With r2SCAN+rVV10, we obtain for KB₂F₇ in C2 a static dielectric constant of 3.9.

With r2SCAN+rVV10, we obtain for LiZn₄P₃ (lithium zinc phosphide) in R3m a static dielectric constant of 28.6.